Simulation summary

Task: estimate the GGA-PBEsol result for rhombohedral rubidium hafnium chloride(10-11) (#148) (t_film = 11.6 Å).
Answer: γ_surf 0.1 J/m²

Q: What does r²SCAN give for trigonal PbBi2O6 (#162)?
A: The density is 8.277 g/cm^3, the average distance from each atom to its closest neighbor is 2.173 Å, the lattice parameter a is 5.623 Å, the cell parameter along the c axis is 5.283 Å and the mean interatomic distance between bismuth and its 6 nearest neighbouring atoms is 2.125 Å.

Q: What does SG4 give for a neutral Te vacancy (site 2 of 2) in PdTe2 (Pnma) (24-atom cell)?
A: The DOS within ~0.4 eV of EF is 0.508 states/eV per atom.

Q: What does PET-OMAD-S (machine-learned potential) give for Pd3Au5 (Cmmm)?
A: The volume per atom is 16 A^3/atom.

Q: What does GGA-PBEsol give for tetragonal Sr2Ag(101) (#140) (t_film = 7.9 Å)?
A: The DOS within ~0.2 eV of EF is 0.723 states/eV per atom.

Q: What does HSE give for rhombohedral CsRb2Ag3BiSb (#160)?
A: The shear modulus (VRH average) is 8.25 GPa, the Young's modulus E in the Hill approximation is 21.19 GPa, the ΔH_mix relative to CsRb2Ag3Bi2 (R-3m) and CsRb2Ag3Sb2 (R-3m) is 0.813 meV atom⁻¹, the VRH Poisson's ratio is 0.283, the vL (polycrystal) is 2.242 km s⁻¹ and the polycrystalline shear wave velocity is 1.232 km s⁻¹.

Q: What does LDA give for a neutral Sc_Mg center in cubic MgScPdNi (#216) (32-atom simulation cell)?
A: The DOS within ~0.4 eV of EF is 0.627 states/eV per atom.

Q: What does EAM (force field) give for tetragonal ordered Ta3W0.5Mo0.5(100) (#139) (t_film = 4.6 Å)?
A: The γ_surf is 2.0 J/m².

Q: What does r²SCAN+SOC give for monoclinic Sn3Ge4(100) (#12) (d_slab = 14.1 Å, hydrogen termination)?
A: The valence band maximum below the vacuum level is 4.4 eV.

Task: estimate the r²SCAN result for Ir substituting for Si in Mg2SiO4 (Fd-3m) (1 in 4).
Answer: net spin magnetisation per cell 1 μ_B and highest spin moment of any atom 0.507 μ_B

Q: What does r²SCAN give for monoclinic TlSeO2F (#11)?
A: The formation energy from the elements is -1.2 eV atom⁻¹.

Task: estimate the MS-PBEl result for a neutral C interstitial in LaRhPdSbAs (P4/nmm) (30-atom cell, from the pure elements) (remark: doubtful: it includes the strain energy of another functional's geometry).
Answer: defect formation enthalpy ΔHf 3.1 eV

Q: What does HSE give for HfZrO4 (P4/nbm)?
A: The formation energy from the elements is -3.6 eV atom⁻¹.

Task: estimate the r²SCAN result for cubic MnRuCoGa(110) (#216) (t_film = 8.2 Å).
Answer: net magnetization 1.2 μ_B/atom

Q: What does LDA give for Al substituting for Si (site 6 of 14) in GeSi7 (P1) (1 in 28)?
A: The calculated largest spacing between adjacent energy levels near the Fermi level is 0.317 eV and the calculated energy gap between occupied and unoccupied states is 0.000 eV.

Q: What does HSE give for a Nb_V center in orthorhombic vanadium monoselenide (#63) (on 1 of 16 sublattice sites)?
A: The highest spin moment of any atom is 2.575 μ_B.

Task: estimate the r²SCAN result for monoclinic In3GaAl2N6 (#5).
Answer: volume per atom 13 A^3/atom

Task: estimate the HSE result for tetragonal Sc5Ag4In (#123) (remark: doubtful: it includes the strain energy of another functional's geometry).
Answer: formation energy from the elements -0.3 eV atom⁻¹

Task: estimate the r²SCAN result for cubic HfCoNiIn (#216).
Answer: DOS within ~0.2 eV of EF 0.251 states/eV per atom, mean Fermi speed 4.768 10⁵ m/s, spin polarization near the Fermi level 41.33 % and highest spin moment of any atom 1.565 μ_B

Task: estimate the SevenNet-l3i5 (machine-learned potential) result for rhombohedral RbK4CuSb2 (#166) (remark: without LO-TO splitting).
Answer: highest Γ-point phonon frequency 258 1/cm

Task: estimate the PET-OMAD-S (machine-learned potential) result for monoclinic PtCu5 (#10).
Answer: bulk modulus K 168 GPa

Q: What does GGA-PBEsol give for hexagonal LaNi4Cu (#187)?
A: The DOS within ~0.4 eV of EF is 0.993 states/eV per atom, the spin polarization near the Fermi level is -14.31 % and the highest spin moment of any atom is 0.157 μ_B.

Q: What does r²SCAN give for tetragonal SrAu2Zn2(100) (#139) (t_film = 8.4 Å)?
A: The average distance from each atom to its closest neighbor is 2.725 Å, the z_max − z_min of the slab's atomic positions is 6.279 Å and the min. internuclear distance is 2.585 Å.

Q: What does GGA-PBEsol give for the (11-20) surface of Sc2InSe (P63/mmc) (7.3 Å film)?
A: The DOS within ~0.2 eV of EF is 0.823 states/eV per atom.

Task: estimate the GW (G0W0 from r²SCAN) result for a neutral Ar_i center in trigonal Pb2GeBr6 (#162) (27-atom simulation cell).
Answer: calculated largest spacing between adjacent energy levels near the Fermi level 3.092 eV and calculated energy gap between occupied and unoccupied states 3.092 eV

Q: What does HSE give for monoclinic Bi3AsS3(010) (#11) (t_film = 10.3 Å)?
A: The average distance from each atom to its closest neighbor is 2.613 Å, the z_max − z_min of the slab's atomic positions is 8.390 Å and the min. internuclear distance is 2.397 Å.

Q: What does GGA-PBEsol give for rhombohedral CdZn3SnO6 (#160)?
A: The calculated energy gap between occupied and unoccupied states is 0.000 eV.

Task: estimate the r²SCAN result for a Nb_Hf center in tetragonal HfTiGe (#129) (on 1 of 8 sublattice sites).
Answer: DOS within ~0.4 eV of EF 0.705 states/eV per atom

Q: What does HSE give for a (100) thin film of HfZrCoAs (~10 Å thick, indexed on the ordered crystal's axes, outermost As replaced by Bi)?
A: The work function is 4.0 eV.

Task: estimate the GGA-PBEsol result for trigonal Sc2Ni6Si (#164).
Answer: frequency of the lowest Γ-point optical mode (negative values denote imaginary frequencies) 125.0 1/cm

Task: estimate the PET-OMAD-S (machine-learned potential) result for a Sb_Sn center in monoclinic ordered Sn0.2Ge0.8 (#12) (on 1 of 6 sublattice sites).
Answer: energy of substitution 0.1 eV

Q: What does r²SCAN give for WO2 (Fm-3m)?
A: The formation energy from the elements is -1.5 eV atom⁻¹.
Measurements on WO2 (P21/c) find a formation enthalpy of -570 kJ/mol (298 K).